Simulation summary

Cu2Gd2La2O10Ti in P21/c | r2SCAN+U | net magnetization: 0.00 μ_B/atom
IrPtRa6 in R3 | r²SCAN | bulk modulus K: 11 GPa
BeMg2O11Ta6 in P3m1 | r²SCAN | net magnetization: 0.00 μ_B/atom
(100) Ag3P6Si3Sn2 surface in I-43m | r²SCAN (remark: may be polar) | γ_surf: 0.94 J m-2
AsCoK in P4/nmm | r²SCAN | G: 9 GPa | tensile modulus: 23 GPa
B4Mg in Pnma, temperature: 300, bands: hse06, carriers: electrons, doping: 19 | strained cells' stresses (r2SCAN) | AMSET input longitudinal modulus: 325 GPa
TmAgGeTe3 in P3m1 | r2SCAN+rVV10 (remark: 4f moments left out) | net magnetization: 0.00 μ_B/atom
Cu2GeMg in Cmcm | r²SCAN | density: 6.10 g/cm³ | E_coh: 3.47 eV per atom | total density of states (TDOS) at EF: 0.275 per eV per atom